C18H14BrNO (P21) was studied in r2SCAN+rVV10, where its electron effective mass me* along the a direction equals 0.72 m_0 and its electron effective mass me* along the b direction equals 11 m_0. Within r2SCAN+rVV10, Sr2CdP2 (Cmc21) is found to have an effective electron mass in the c direction of 0.19 m_0, an electron effective mass me* along the b direction of 0.21 m_0 and an electron effective mass me* along the a direction of 0.26 m_0. ErW(CN)8·4H2O (P4/nmm) was studied in r2SCAN+rVV10, where its effective mass of conduction electrons within the a–b plane equals 46 m_0 and its effective electron mass in the c direction equals 49 m_0. Within r2SCAN, K3SmGa3B12S12I (P6322) is found to have an effective mass of conduction electrons within the a–b plane of 4.0 m_0 and an effective electron mass in the c direction of 0.41 m_0. Sr3CaSb2S (Immm) was studied in r2SCAN+rVV10, where its electron effective mass me* along the b direction equals 0.19 m_0, its electron effective mass me* along the a direction equals 0.34 m_0 and its effective electron mass in the c direction equals 0.94 m_0. Within r2SCAN, Cs2S2O3·H2O (C2/m) is found to have an electron effective mass me* at 2° from c of 3.9 m_0, an electron effective mass me* along the b direction of 9.3 m_0 and an electron effective mass at 2° from the normal to the bc plane of 9.8 m_0. YScBr6 (C2) was studied in r2SCAN+rVV10, where its effective electron mass at 13° to the [101] direction equals 2.0 m_0, its electron effective mass me* along the b direction equals 2.1 m_0 and its effective electron mass at 15° to the [10−1] direction equals 3.5 m_0. Ba2CoInO5 (P21) was studied in r2SCAN+U, where its electron effective mass me* along the b direction equals 45 m_0. Li4GaRh3O8 (R-3m) was studied in r2SCAN, where its effective mass of conduction electrons within the a–b plane equals 1.0 m_0 and its effective electron mass in the c direction equals 1.9 m_0. Within r2SCAN+rVV10, SrLaO2At (P21/m) is found to have an effective electron mass in the c direction of 0.27 m_0, an electron effective mass me* along the b direction of 0.28 m_0 and an effective mass of electrons normal to the (100) plane of 0.52 m_0. Within r2SCAN+rVV10, FrCuCl4 (C2/c) is found to have an electron effective mass at 15° from the normal to the bc plane of 0.55 m_0, an electron effective mass me* at 15° from c of 13 m_0 and an electron effective mass me* along the b direction of 19 m_0. CaPd(CO3)2 (R-3) was studied in r2SCAN, where its effective mass of conduction electrons within the a–b plane equals 12 m_0. Within r2SCAN+rVV10, RbTlBiBr6 (P312) is found to have an effective mass of conduction electrons within the a–b plane of 3.7 m_0 and an effective electron mass in the c direction of 4.9 m_0. K2TbDyS4 (P2/m) was studied in r2SCAN+rVV10, where its electron effective mass me* along the b direction equals 0.49 m_0, its me* at 3° from a equals 0.50 m_0 and its electron effective mass in a direction tilted 3 degrees from the perpendicular to the ab plane equals 0.72 m_0. VSbS4 (C2/m) was studied in r2SCAN+rVV10, where its electron effective mass me* along the b direction equals 0.40 m_0 and its effective electron mass at 28° to the [101] direction equals 1.6 m_0. Within r2SCAN+U, BaV6O11 (Cmcm) is found to have an electron effective mass me* along the a direction of 1.9 m_0, an electron effective mass me* along the b direction of 4.4 m_0 and an effective electron mass in the c direction of 23 m_0. C18H16CoN14O2 (P-1) was studied in r2SCAN+rVV10, where its effective electron mass at 29° to the [1−11] direction equals 37 m_0. Within r2SCAN+rVV10, BiCu2GaSe4 (I-42m) is found to have an effective mass of conduction electrons within the a–b plane of 0.43 m_0 and an effective electron mass in the c direction of 1.6 m_0. Sc2TiO5 (Pnma) was studied in r2SCAN, where its electron effective mass me* along the b direction equals 0.91 m_0 and its electron effective mass me* along the a direction equals 16 m_0. Within r2SCAN+U, FrMnInF6 (Imma) is found to have an electron effective mass me* along the b direction of 0.53 m_0, an electron effective mass me* along the a direction of 0.54 m_0 and an effective electron mass in the c direction of 0.57 m_0. Within r2SCAN+U, CrVCl4 (C2/c) is found to have an electron effective mass me* along the b direction of 1.9 m_0, an electron effective mass me* along the a direction of 2.0 m_0 and an electron effective mass perpendicular to the ab plane of 18 m_0. Cs2SnSeS2 (C2/m) was studied in r2SCAN+rVV10, where its electron effective mass me* at 14° from c equals 0.42 m_0, its electron effective mass me* along the b direction equals 0.54 m_0 and its electron effective mass at 14° from the normal to the bc plane equals 0.73 m_0. Within r2SCAN+rVV10, Al(OH)2Cl·2H2O (C2/c) is found to have an effective electron mass at 10° to the [10−1] direction of 0.47 m_0, an effective electron mass at 24° to the [101] direction of 0.50 m_0 and an electron effective mass me* along the b direction of 0.51 m_0. Within r2SCAN, CuSn(BO3)2 (P-1) is found to have an effective electron mass at 2° to the [01−1] direction of 18 m_0 and an effective electron mass at 13° to the [111] direction of 23 m_0.